First-principles data

amorphous indium gallium zinc oxide with an atomic ratio of In:Ga:Zn = 1:1:2, Zn atom (bonded to 4 O; 3.56 Å from the defect) at an O vacancy holding one H (charge -1; as H on metal; the missing O was bonded to 2 Ga and 1 Zn; nearest metals Ga at 1.6 Å, Zn at 2.0 Å, In at 3.0 Å, Zn at 3.2 Å and Zn at 3.4 Å) by DFT (r2SCAN) (remark: not checked against measurements; a learned potential made the glass; it may ionize in a larger cell; metals trap two of the electrons, and in HSE06 such forms are almost never as stable as charge +1; includes a lasting rearrangement of the glass; without the cell's charged background, about 0.2 eV higher per unit of positive charge; with the core hole its sign may differ) -> initial-state contribution to the Zn 1s binding energy shift from the average over Zn atoms in the defect-free film -0.04 eV, initial-state Zn 1s core-level shift (CLS) from the same atom's binding energy in the pristine structure 0.08 eV